We ran DD-PBE0 on HSE06 geometries on bismuth on the hafnium site in hafnon (HfSiO4) (charge 0, spin 1/2, about D2d symmetry, nucleus: Bi with 8 O at 2.21 to 2.35 Å, part of the defect and with the most spin) and found that its net spin on the atom (in its Voronoi cell) is 0.271 electrons.
When a free-standing 1.1 nm thick (0001) film of NbSi2 (P6222) (5 atomic layers) is calculated with PBEsol on rescaled r²SCAN geometries (remark: not checked against measurements), the excess energy over the bulk crystal (0 K) is 0.416 eV/atom and the excess energy per nominal surface area (0 K) is 2.52 J/m².
We ran ωB97X-D3(BJ) on gaseous CoCp(vtms)⁺ (quartet, cation of: (cyclopentadienyl)(vinyltrimethylsilane)cobalt) (remark: a ground state's spin is unsure) and found that its zero-point energy is 6.551 eV.
We ran r²SCAN on HSE06 geometries on an oxygen divacancy in rutile GeO2 (P42/mnm, No. 136) (charge +1, spin 1/2, about C2h symmetry, nucleus: Ge with 4 O at 1.86 to 1.97 Å, with the most spin, mean of 2 alike) (remark: the isotropic part lacks core polarization) and found that its isotropic ⁷³Ge hyperfine coupling a is -551 MHz and its axial ⁷³Ge hyperfine coupling b (A∥ = a + 2b) is -7.54 MHz.
We ran HISS on chromium on the lanthanum site in A-type La2O3 (net spin 5 μB at charge -2 and 4 μB at charge -3) (remark: one charge is never the lowest (negative U); the spin is unsure; it has rearranged away from the named sites; the host also self-traps holes; such values missed their lab check) and found that its vertical emission energy if radiative (hole capture at charge -3) is 4.51 eV.
We ran r²SCAN on a Zn atom (bonded to 5 O; to 4 O without the defect; 2.19 Å from the defect) at an O vacancy (charge +2; the missing O was bonded to 1 In and 2 Zn; nearest metals Zn at 2.2 Å, In at 2.2 Å, Zn at 2.2 Å, Zn at 2.5 Å and Zn at 2.8 Å) in amorphous InZnO_x (In/Zn = 1/3) (remark: not checked against measurements; a learned potential made the glass; without the cell's charged background, about 0.2 eV higher per unit of positive charge; with the core hole its sign may differ) and found that its initial-state Zn 1s binding-energy shift (relative to its element's mean in the defect-free film) is 0.57 eV and its initial-state Zn 1s binding-energy shift (relative to the same atom without the defect) is 0.30 eV.
We ran HSE06 on r²SCAN geometries on a PKA on the O sublattice of InGaZnO4 (layered, Ga/Zn-ordered structure, axes b < a < c, bonded to 2 Ga and 2 Zn, 182-atom cell at 0 K, kicked along [1 -0.3 -0.75], 42° from pointing at a bonded neighbour, on a line that passes 0.3 Å from the O atom 2.6 Å ahead, one trajectory after a recoil of 24.8 eV) (remark: not checked against measurements; may be off, as a trajectory didn't conserve energy well; may depend on the k-points and the cell's size) and found that its potential energy over the perfect crystal's (at the trajectory's highest frame) is 17.12 eV.
We ran rev-vdW-DF2 on Re_3 supported on single-layer h-BN (unreacted with the surface) (remark: the same calculation in r2SCAN+rVV10 missed its lab check; the flat form may be barely stable, or a saddle; the flat form isn't level) and found that its energy of the heaped or upright form less the flat-lying form is -0.51 eV.
We ran r²SCAN-D4//ωB97X-D3(BJ) on the gas-phase reaction Hf(CH3)2Cp2 + Si(CH3)(OSiH3)3 → Hf(CH3)3Cp + Si(OSiH3)3(cyclo[CHCHCHCHCH]) (second reactant: a molecular model of a methyl; surface modeled: a low-k organosilicate) (remark: not checked against measurements; DFT didn't confirm the whole path; part of the path wasn't followed, so the barrier may be higher) and found that its transition-state enthalpy at 298 K (relative to the separated reactants, singlet path) is 262.5 kJ/mol.
When a Zn atom (bonded to 4 O; 3.93 Å from the defect) at interstitial H (charge -1; as H on metal; nearest metals Zn at 1.7 Å, Zn at 1.7 Å, Zn at 1.9 Å, Zn at 3.1 Å and Zn at 3.2 Å) in amorphous InZnO_x (In/Zn = 1/5) is calculated with LAK on r²SCAN geometries (remark: such values missed their lab check; a learned potential made the glass; usually not the lowest form at this charge), the quadrupole coupling C_Q of ⁶⁷Zn is 31.3 MHz.
When a Zn atom (bonded to 4 O; 3.73 Å from the defect) at an O vacancy (charge +2; the missing O was bonded to 3 Ga and 1 Zn; nearest metals Ga at 1.9 Å, Ga at 2.3 Å, Zn at 2.5 Å, Ga at 2.8 Å and Ga at 3.0 Å) in amorphous GaZnO_x (Ga/Zn = 5/1) is calculated with LAK on r²SCAN geometries (remark: such values missed their lab check; a learned potential made the glass; includes a lasting rearrangement of the glass; the sign means little, as η is near 1), the quadrupole coupling C_Q of ⁶⁷Zn is 11.1 MHz.
We ran binary-encounter-Bethe (BEB) theory on G0W0 levels//ωB97X-D3(BJ) on gaseous SiMe2Cl2 (name: dichlorodimethylsilane) (remark: not checked against measurements) and found that its electron energy at the peak of the ionization cross section is 69 eV.
When an O atom (bonded to 3 Ga; 1.72 Å from the defect) at interstitial H (charge +1; as a hydroxyl; nearest metals Ga at 2.4 Å, Ga at 2.5 Å, Zn at 2.5 Å, Ga at 2.6 Å and Ga at 3.4 Å) in amorphous GaZnO_x (Ga/Zn = 2/1) is calculated with HSE06 on r²SCAN geometries (remark: such values missed their lab check; a learned potential made the glass; includes a lasting rearrangement of the glass), the quadrupole coupling C_Q of ¹⁷O is -5.21 MHz.
We ran ωB97M-V//r²SCAN+rVV10 on the reaction CH3* + H* → CH4(g) (recombinative desorption) at two top atoms that face each other across a trough (In-CH3 and Sb-H) on otherwise clean InSb(110) (1.80 nm² cell) (remark: not checked against measurements) and found that its reaction energy (to the separated products) is -0.99 eV, its reaction energy (to the adsorbed products, before desorption) is -1.22 eV and its desorption energy of the gaseous product is 0.23 eV.
We ran ωB97M-V//ωB97X-D3(BJ) on gaseous V(NtBu)Br3 (name: tribromo(tert-butylimido)vanadium) (remark: not checked against measurements; the double hybrid and the other functionals disagree) and found that its vertical ionization energy is 9.81 eV, its vertical electron affinity is 2.67 eV and its adiabatic electron affinity is 3.23 eV.
When Cr substituting for Ti at the cation-centred (111) coherent twin boundary in cubic TiN (Fm-3m, No. 225) is calculated with r²SCAN, the magnetic moment of Cr (on the site nearest the fault plane) is 2.56 μB.